{"compound": "amorphous SiO2 film surface with an areal OH density of 4.1/nm²", "system": "tricarbonyl(trimethylenemethane)ruthenium adsorbed on a full inhibitor layer of butyl(dimethylamino)dimethylsilane (bound by SiMe2(nBu)(NMe2) + H* → SiC6H15* + C2H7N; 2.1 per nm²), less one molecule per cell,, surface cell area 1.45 nm², p = 10 Pa", "method": "transition-state theory on ωB97M-V//r²SCAN+rVV10", "remark": "not checked against measurements; one patch of a glass that a learned potential made; the slab has a lower form; with estimated vibrations", "log₁₀ of the equilibrium fractional surface coverage of the undissociated molecule at 250 °C, reactions excluded": -7.4}